With r2SCAN+rVV10, we obtain for a Cl atom (bonded to Zr, and to Si of the surface; one of 2 alike) of intact adsorbed ZrCl4 on adsorbate-free Si(100) with buckled Si-Si dimers in a p(2×2) arrangement (coverage 0.85 per nm²) (remark: partly dissociated, with a bond stretched by over 18%; at best metastable, as a reacted form is lower) a Cl-Zr bond distance of 2.76 Å, a Cl–Si bond length to the surface of 2.18 Å and a height above the topmost non-hydrogen atom of the adsorbate-free surface of 1.7 Å. Calculations on a Cl atom (bonded to Zr; one of 2 alike) of intact adsorbed ZrCl4 on 0.25 ML O(fcc)/Ir(111)-(2×2) (coverage 0.98 per nm²) with r2SCAN+rVV10 yield a Cl-Zr bond distance of 2.36 Å and a height above the topmost non-hydrogen atom of the adsorbate-free surface of 2.3 Å.